Simulation summary

* Zn₂Ca₃SrP₄ (Amm2): DFT-PBEsol (remark: doubtful: the gap is so narrow that the bands may be inverted) hole mass (harmonic mean over directions) 0.409 m_e
* ordered WS₀.₅Se₁.₅, 2D slab, uniaxially strained in-plane by -0.8%, normal to a shortest lattice vector: GFN1-xTB (tight binding) hole mass (harmonic mean over directions) 0.791 m_e, energy relative to the unstrained cell 0.686 meV/atom, uniaxial stress, positive in tension -0.897 N/m